1. interstitial fluorine just below the Si/Ti-terminated (0001) surface of Ti$_{5}$Si$_{3}$, 2.1 F atoms/nm², most stable site up to 2.15 Å deep: rev-vdW-DF2 (remark: not fully relaxed) Δr$_{max}$ (host atoms) 0.06 Å, host strain energy E$_{strain}$ 0.10 eV
2. interstitial C atom beneath the Al$_{3}$Ta(110) surface with Al termination, 1.4 C atoms/nm², most stable site up to 2.15 Å deep: rev-vdW-DF2 Δr$_{max}$ (host atoms) 0.27 Å, host strain energy E$_{strain}$ 0.43 eV
3. the transition state for diffusion of N into the Si-terminated hexagonal MoSi2(10-11) surface, the most weakly bound atom of an adsorbed layer of 5.6 N atoms/nm² (4 per cell), with the others left on the surface, between its most stable site up to 2.15 Å deep and that 2.15 to 4.3 Å deep: rev-vdW-DF2 (remark: the layer reconstructs the surface, and other reconstructions may be lower) Δr$_{max}$ of the host atoms (due to all N in the cell) 1.25 Å, lattice distortion energy of the host per cell, induced by all N atoms together 4.09 eV
4. interstitial oxygen just below the Ni/Si-terminated (010) surface of NiSi, axes b < a < c, 1.7 O atoms/nm², most stable site 2.15 to 4.3 Å deep: rev-vdW-DF2 (remark: metastable, as a structure with a displaced host atom lies lower) Δr$_{max}$ (host atoms) 0.60 Å, host strain energy E$_{strain}$ 1.60 eV
5. atomic Cl on the Al-terminated γ-TiAl(110) surface, indices of the four-atom cell, 1.5 Cl atoms/nm², most stable site: rev-vdW-DF2 Δr$_{max}$ (host atoms) 0.08 Å, host strain energy E$_{strain}$ 0.06 eV
6. the transition state for diffusion of N into the Si/Ti-terminated TiSi(210) surface, axes b < c < a, the most weakly bound atom of an adsorbed layer of 5.1 N atoms/nm² (5 per cell), with the others left on the surface, between its most stable site up to 2.15 Å deep and that 2.15 to 4.3 Å deep: rev-vdW-DF2 Δr$_{max}$ of the host atoms (due to all N in the cell) 0.41 Å, lattice distortion energy of the host per cell, induced by all N atoms together 2.26 eV
7. subsurface interstitial F under the Rh(110) surface, 1.6 F atoms/nm², most stable site up to 2.15 Å deep: rev-vdW-DF2 (remark: a host atom moved far off its site) Δr$_{max}$ (host atoms) 1.34 Å, host strain energy E$_{strain}$ 2.28 eV
8. atomic nitrogen on the stepped (321) surface of molybdenum, the most weakly bound atom of an adsorbed layer of 5.4 N atoms/nm² (3 per cell), with the others left on the surface, most stable site: rev-vdW-DF2 Δr$_{max}$ of the host atoms (due to all N in the cell) 0.46 Å, lattice distortion energy of the host per cell, induced by all N atoms together 1.15 eV